Calculated properties

aminated m-HfO2(001) (3.8 μ-NH2 and 3.8 μ-OH per nm²), reaction MoF6 → MoF5* + F*, 1.06 nm² supercell / r²SCAN+rVV10 (remark: other bonds change too; the slab has a lower form) / Bader charge of the reacting Hf atom at the transition state: 2.69 e / Bader charge of the reacting O atom at the transition state: -1.09 e / Bader charge of the reacting Mo atom at the transition state: 3.12 e / Bader charge of the reacting F atom at the transition state: -0.69 e
clean TiN(100) surface, bis(ethylcyclopentadienyl)ruthenium adsorbed on a full inhibitor layer of diethyl sulfide (bound by Et2S → C2H5S* + C2H5*; 2.2 per nm²), 1.78 nm² supercell / rev-vdW-DF2//r²SCAN+rVV10 (remark: not checked against measurements) / molecular adsorption energy (negative if bound): -0.80 eV